Calculated properties

With HSE06, we obtain for Sc2InGaAl2N6 in P1 a theoretical electronic band gap of 3.31 eV.